Computed values

| crystal | symmetry | system | method | remark | result |
|---|---|---|---|---|---|
| Ti₃Sc₂YB₁₂ | P6/mmm | - | DFT-PBEsol | - | room-temperature resistivity 8 μΩ cm |
| Pt₂PdMnO₆ | Cccm | - | r²SCAN+U | without scattering by electrons or spins; metallic, and in good metals electrons carry most of the heat; the lattice part leaves out scattering by electrons, so may be too high | a-axis lattice thermal conductivity κ_lat at 300 K (r2SCAN+U, phonon BTE) 15.16 W/m-K; r2SCAN+U phonon thermal conductivity in the b direction at 300 K from the Boltzmann transport equation 22.35 W/m-K; lattice thermal conductivity along the c axis at 300 K (BTE, r2SCAN+U) 25.87 W/m-K; phonon thermal conductivity κph in the direction where it is highest, from the Boltzmann equation with r2SCAN+U at 300 K 25.87 W/m-K; orientation-averaged κph at 300 K with all elements monoisotopic (Boltzmann transport, r2SCAN with a Hubbard U correction) 21.46 W/m-K |
| Bi₄Co₄Hf₃Sc₂CaTe₂ | P3m1 | - | DFT-r2SCAN | - | average volume per atom 22 A^3/atom |
| Y2Ta3Ge4 | P21/c | - | DFT-r2SCAN | - | net spin moment 0.0 μ_B/atom |
| Ta₄CaBaNa₂O₁₂ | Immm | - | DFT-PBEsol | - | bulk modulus B 157 GPa |
| Zr3WN6 | Cmc21 | - | Boltzmann equation in r²SCAN | - | r2SCAN BTE coherent share of κ_lat at 300 K 6.39 %; κL,max/κL,min (r2SCAN, 300 K) 1.7; lattice thermal conductivity along the least conductive direction at 300 K (r2SCAN) 4.63 W/m-K; mean relative phonon linewidth at 300 K (r2SCAN) 1.7 %; isotropic average of the lattice thermal conductivity tensor at 300 K (Boltzmann transport, r2SCAN meta-GGA) 6.48 W/m-K |
| SnTi₃O₈ | Immm | - | a calculation of effective masses (r²SCAN on HSE06's structure, without spin-orbit coupling) | - | abs(Ec↑ − Ec↓) 0.00 eV; splitting between the lowest and next conduction bands at the conduction band minimum 0.57 eV; minimum splitting between the top two valence bands near the VBM 0.51 eV; effective hole mass mh* along the direction of smallest mass 1.62 mₑ; effective hole mass mh* along the direction of largest mass 2.66 mₑ; abs(Ev↑ − Ev↓) 0.00 eV |
| PrLiO₂ | P2₁/c | - | DFT-r2SCAN | - | enthalpy of formation -3.0 eV atom⁻¹ |
| IrFe | P4/mmm | - | DFT-r2SCAN | - | enthalpy of formation -0.2 eV atom⁻¹ |
| ZnAlAsSe | Pmm2 | temperature: 300 | Boltzmann equation in PET-MAD, on a structure that the potential relaxed and DFT didn't | - | coherence fraction κC/κL at 300 K (MLIP, BTE) 0.22 %; four-phonon scattering fraction for heat-carrying phonons at 300 K (BTE, MLIP) 10.5 %; phonon MFP at 50% of cumulative κL at 300 K from the Boltzmann transport equation with an MLIP 205.0 nm; lattice contribution to the a-axis thermal conductivity at 300 K (MLFF + BTE) 17.84 W/m-K; b-axis lattice thermal conductivity at 300 K (machine-learned interatomic potential, phonon BTE) 21.11 W/m-K; κL along c at 300 K (MLIP-BTE) 14.19 W/m-K |
| Te₃Se₃ | R3 | - | r²SCAN+rVV10 | - | net spin moment 0.0 μ_B/atom |
| Ti₂Cu₃LiO₆ | C2/m | - | r²SCAN+U | - | bulk modulus B 125 GPa |